Simulation summary

compound  symmetry  theory  result
TiV2W5  I4/mmm  r²SCAN  bare conduction-electron plasma energy Ep 7.05 eV; plasmonic quality factor −ε1/ε2 at 633 nm 0.05; solar absorptance of an opaque sample 35 %; VLT (10 nm film) 18 %; bandwidth of hyperbolic dispersion 0.00 eV; ⟨ε2^inter⟩ (800–2500 nm) 28
Cu₂ZrSe₂S  C2/m, No. 12  r²SCAN  splitting of the top two valence bands 0.05 eV
SrMg₁₄NiO₁₆  Pmmm, No. 47  r2SCAN+U  calculated band gap Eg 3.53 eV
Sn₅Se₄  P2₁/c, No. 14  r2SCAN+rVV10  mean Sn Bader volume 26.4 Å³; mean Se Bader volume 31.9 Å³
Y₈GaAs₃Se₄  R3̄m, No. 166  r²SCAN  bare conduction-electron plasma energy Ep 3.45 eV; lowest principal unscreened plasma frequency 3.38 eV; first (lowest) plasmon energy 16.38 eV; solar absorptance of an opaque sample 64 %; VLT (10 nm film) 61 %; bandwidth of hyperbolic dispersion 0.00 eV
CaPt₂ZnGa  I4̄m2, No. 119  r²SCAN  gallium 4p occupation number per atom 2.5; mean energy of the filled gallium 4p states measured from the Fermi level -3.83 eV
C₁₆H₁₆CdO₁₀S  C2, No. 5  r2SCAN+rVV10  electron effective mass along b 7.0 mₑ; conduction-band effective mass at 15° from the normal to the (001) plane 16 mₑ; effective mass mn* for electrons 15° away from the a axis 26 mₑ
MnPd2Zn  P4/mmm  r²SCAN  manganese site moment 4.20 Bohr magnetons; palladium site moment 0.22 Bohr magnetons
TlOCl  Pmmn, No. 59  r2SCAN+rVV10  in-plane electron effective mass 0.26 mₑ; m*_DOS (electrons) 0.28 mₑ; effective density of states in the conduction band at room temperature 3.7e+18 cm⁻³; splitting between the lowest and second-lowest conduction bands 2.37 eV; effective mass of a hole (m*h) 2.1 mₑ; in-plane hole mass 1.5 mₑ
Ta₂RhSi₂  C2/m, No. 12  r²SCAN  mean Ta Bader volume 14.7 Å³; mean Rh Bader volume 17.5 Å³; mean Si Bader volume 13.8 Å³
BaRu(BO₃)₂  R3̄c, No. 167  r²SCAN  Vzz(O) 8.02 ×10²¹ V/m²; quadrupole asymmetry parameter for oxygen 0.68; absolute value of eQV_zz/h at the oxygen nucleus 4.97 MHz; highest-frequency O NQR line 1.39 MHz
K₃PbMg₂Cl₉  P3̄m1, No. 164  r2SCAN+rVV10  in-plane electron effective mass m*ab 1.2 mₑ; me*[001] 3.8 mₑ
K₄AuICl₂  P2/m, No. 10  r2SCAN+rVV10  chlorine 3p occupation number per atom 5.8; occupied Cl 3p band centre relative to the VBM -2.30 eV
Ca₂AgSn₅  I4̄2m, No. 121  r²SCAN  elastic modulus c11 54.0 GPa; elastic modulus c12 21.0 GPa; elastic modulus c13 33.6 GPa; elastic modulus c33 87.3 GPa; elastic modulus c44 19.2 GPa; elastic modulus c66 2.4 GPa
β-V₂H  C2/m, No. 12  r²SCAN  absolute value of eQV_zz/h at the hydrogen nucleus 0.085 MHz; highest-frequency H NQR line 0.064 MHz
MnCoGa2  P4/mmm  r²SCAN  small-sphere absorption in water over the 400–700 nm range 12 μm²/μm³; small-sphere absorption in water over the 700–1350 nm range 3.5 μm²/μm³